Crystal; Space group; Case; Theory; Remark; Result; experimental value
Se; Pm-3m; -; PBE+D3(BJ); -; "N(E) within ~0.2 eV of EF 0.483 states/eV per atom; average Fermi velocity 16.11 10⁵ m/s; relative energy E_rel (reference: P3221 structure) 101.1 meV atom⁻¹"; -
cobalt; Fm-3m, No. 225; -; r²SCAN; -; Debye temperature from elastic wave velocities 527.4 K; Debye temperature 410 K (cubic)
NbMnP; Pnma, No. 62; -1% uniaxial strain along [010]; MACE-MPA-0 (machine-learned potential); -; volume per atom 13.2 Å³/atom; -
ScV4Cu3O12; C2/m; -; r²SCAN; -; magnetic moment 0.05 μB/atom; -
Ti3W3Al2C4; P-3m1, No. 164; -; PBE; -; formation energy -0.51 eV/atom; -
strontium aluminum tantalate; P4/mmm, No. 123; at 2 GPa; r²SCAN; -; ΔV/V -1.049 %; -
Sr2VCrO5; Ima2; -; PBE+U; -; magnetic moment 0.56 μB/atom; -
Mo2N; R-3m; +1.5% uniaxial strain along [0001], other dimensions held; PBEsol; -; "mean NN distance 2.137 Å; d_min(Mo–first shell) 2.137 Å; longest Mo bond length in the first coordination shell 2.137 Å"; -
sodium oxide; Pnma, No. 62; +2% uniaxial strain along [100]; r²SCAN; -; me* 0.35 mₑ; -
Hf5NbC6; C2/m, No. 12; +2% biaxial strain in the (001) plane; r²SCAN; -; "N(E) within ~0.4 eV of EF 0.165 states/eV per atom; half-trace of the in-plane stress tensor (compression negative) 11.11 GPa"; -
titanium dioxide; P4_2/nmc, No. 137; on the lattice of ZrO2; HSE06; -; calculated bandgap energy 3.06 eV; unstrained TiO2 (phase not stated): band gap 3.0 eV (298 K)
YScAuGa; P-43m, No. 215; -0.8% biaxial strain in the (001) plane; PBEsol; -; volume per atom 20.4 Å³/atom; -
AuLi2AsTe4; P-42m, No. 111; -; PBE; doubtful: it includes the strain energy of another functional's geometry; formation energy -0.27 eV/atom; -
Sn2GeSeTe2; P-3m1, No. 164; -; r²SCAN; -; formation energy -0.22 eV/atom; -
InPS2; P-6m2, No. 187; -; HSE06; -; calculated bandgap energy 0.00 eV; -
Pb2HfGeN4; Cm; +3% uniaxial strain along [100], other dimensions held; PBE; -; "orientationally averaged effective hole mass (harmonic average) 0.928 mₑ; energy difference ΔE with respect to the unstrained lattice 6.825 meV atom⁻¹; uniaxial normal stress (compression negative) 4.380 GPa"; -
Cd2SSe; P-4m2, No. 115; -; LAK; -; lowest zone-centre optic mode frequency (negative when imaginary) 71.91 cm^-1; -
wurtzite CdTe; P63mc; -1% biaxial strain in the (0001) plane; PBEsol; -; lowest zone-centre optic mode frequency (negative when imaginary) 26.83 cm^-1; -
Ni3Al4; C2/m; -; PBEsol; -; formation energy -0.41 eV/atom; -
In3Ga4AlAs8; Pm, No. 6; -; PET-OMat-S (machine-learned potential); -; "Voigt–Reuss–Hill shear modulus 31.30 GPa; VRH-averaged elastic modulus E 78.97 GPa"; -
Nb2TiTaO8; Pmmm; -; PET-OMat-S (machine-learned potential); -; incompressibility 210 GPa; -
Ba2TiNbSe6; P-3m1, No. 164; on the lattice of Ba2TiNbS6; LDA; doubtful; Fermi-level density of states 0.171 states/eV per atom; -
BaZn; Pm-3m; -; PBEsol; -; volume per atom 31.8 Å³/atom; -
BaMnPBi; I4/mmm, No. 139; -; PET-OMat-S (machine-learned potential); -; "Voigt–Reuss–Hill shear modulus 17.85 GPa; VRH-averaged elastic modulus E 43.20 GPa; polycrystalline Poisson's ratio ν (Hill average) 0.210; isotropic aggregate VP 2.732 km s⁻¹; polycrystalline shear wave velocity 1.655 km s⁻¹; Debye temperature from elastic wave velocities 180.3 K"; -
Sr2TiNbO6; P4/mmm, No. 123; +1.5% shear strain between [110] and [001]; CHGNet 0.3.0 (machine-learned potential); -; "energy difference ΔE with respect to the unstrained lattice 0.423 meV atom⁻¹; τ 0.718 GPa"; -
WMoAl10; P312, No. 149; at 16 GPa; PBE; -; calculated bandgap energy 0.00 eV; -
Ge7Si3; R3m; +1% biaxial strain in the (11-20) plane, other dimensions held; PBE; -; "mean NN distance 2.445 Å; d_min(Ge–first shell) 2.446 Å; longest Ge bond length in the first coordination shell 2.515 Å"; -
CuAl3; R-3m, No. 166; -; revPBE; -; N(E) within ~0.2 eV of EF 0.415 states/eV per atom; -
Ga6Al2P7As; P3m1, No. 156; +2.25% biaxial strain in the (0001) plane; HSE06@PBE; -; calculated bandgap energy 1.74 eV; -
ZrNbSiGe; Pmm2, No. 25; -; LDA; -; formation energy -0.50 eV/atom; -
BaCaHfZrO6; Pmmm, No. 47; -; PBEsol; -; "density 6.399 g/cc; mean NN distance 2.233 Å; cell length a 4.127 Å; unit cell dimension b 5.843 Å; c-axis length 5.845 Å; mean distance d_avg of the 12 nearest atoms from the Ca site 2.904 Å"; -
ZrSn2S6; -; two-dimensional crystal, +0.5% biaxial strain in its plane; HSE06@PBE; -; calculated bandgap energy 1.86 eV; -